Computed values

Compound  Space group  Theory  Occupation n_2p per O atom  Oxygen 2p band centre (filled states only, valence band top at zero) [eV]
AuInO2  #194  r²SCAN  4.9  -4.41